Simulation summary

We ran LDA on a (100) slab of Pt2GeSi (~8 Å slab cut parallel to {110} of the tetragonal parent structure, with Ti occupying the outermost Ge sites) and found that its electronic DOS in a window of about ±0.2 eV centered on the Fermi energy is 0.501 states/eV per atom.